formula; symmetry; system; method; remark; total magnetic moment per atom [μB/atom]; measured
MoVS2Se2; P3m1; at 1 GPa; HSE06+D3(BJ); -; 0.17; -
MnTiF6; Fm-3m; +1% uniaxial strain along [111]; LAK; -; 0.62; -
chromium dioxide; #225; at the lattice parameters of WO₂; HSE06; -; 0.67; unstrained CrO2 (rutile, P42/mnm): saturation moment per atom = 0.67 μB (0 K)
χ-WCo₃; -; uniaxial strain ε = -1% along [0001]; r²SCAN+rVV10; -; 0.36; -
NiSnF₆ (nickel tin fluoride); #148; uniaxial strain ε = -2% along [0001]; r²SCAN-L; -; 0.25; -
ScTiFe₄ intermetallic; #216; -; optB88-vdW; doubtful; 0.89; -
La₂GaNiO₆ (lanthanum gallium nickel oxide); #148; -; r2SCAN; -; 0.10; -
MnCuZn₆ intermetallic; #123; -; WC; -; 0.38; -